DFT results

[the RPA on parting layers (on PBEsol's orbitals, with r2SCAN+rVV10's spacing and relaxation)] Bi3SeBr7 [No. 156]: E_exf (RPA) = 10.3 meV Å⁻²
[the RPA on parting layers (on PBEsol's orbitals, with r2SCAN+rVV10's spacing and relaxation)] Tl2BaO2 [R-3m]: E_exf (RPA) = 18.2 meV Å⁻²
[the RPA on parting layers (on PBEsol's orbitals, with r2SCAN+D4's spacing and relaxation)] LiH2SeI [No. 51]: E_exf (RPA) = 16.8 meV Å⁻²
[the RPA on parting layers (on PBEsol's orbitals, with r2SCAN+rVV10's spacing and relaxation)] BiSnO2Br [No. 107]: E_exf (RPA) = 23.9 meV Å⁻²
[the RPA on parting layers (on PBEsol's orbitals, with rev-vdW-DF2's spacing and relaxation)] 2H-SnS2: E_exf (RPA) = 16.1 meV Å⁻²
[the RPA on parting layers (on PBEsol's orbitals, with r2SCAN+rVV10's spacing and relaxation)] CaBi2O4 [C2/m]: E_exf (RPA) = 16.4 meV Å⁻²
[the RPA on parting layers (on PBEsol's orbitals, with r2SCAN+rVV10's spacing and relaxation)] InSnF3 [No. 8]: E_exf (RPA) = 7.2 meV Å⁻²
[the RPA on parting layers (on PBEsol's orbitals, with r2SCAN+D4's spacing and relaxation)] AgAuCl4 [C2/c]: E_exf (RPA) = 12.1 meV Å⁻²
[the RPA on parting layers (on PBEsol's orbitals, with r2SCAN+rVV10's spacing and relaxation)] α-TiNBr [Pmmn]: E_exf (RPA) = 13.7 meV Å⁻²
[the RPA on parting layers (on PBEsol's orbitals, with r2SCAN+U+rVV10's spacing and relaxation)] Mn3PdO8 [No. 166]: E_exf (RPA) = 19.7 meV Å⁻²
[the RPA on parting layers (on PBEsol's orbitals, with r2SCAN+rVV10's spacing and relaxation)] ScOI [No. 12]: E_exf (RPA) = 8.6 meV Å⁻²
[the RPA on parting layers (on PBEsol's orbitals, with r2SCAN+D4's spacing and relaxation)] ZrH2As2O6 [No. 164]: E_exf (RPA) = 13.3 meV Å⁻²
[the RPA on parting layers (on PBEsol's orbitals, with r2SCAN+rVV10's spacing and relaxation)] BaBi2O4 [C2/m]: E_exf (RPA) = 15.1 meV Å⁻²
[the RPA on parting layers (on PBEsol's orbitals, with r2SCAN+rVV10's spacing and relaxation)] Na2Mg(SO3)2·2H2O [No. 2]: E_exf (RPA) = 24.9 meV Å⁻²
[the RPA on parting layers (on PBEsol's orbitals, with r2SCAN+rVV10's spacing and relaxation)] PbSnS2 [No. 26]: E_exf (RPA) = 33.5 meV Å⁻²
[the RPA on parting layers (on PBEsol's orbitals, with r2SCAN+rVV10's spacing and relaxation)] NaSn(HPO4)F [No. 14]: E_exf (RPA) = 25.3 meV Å⁻²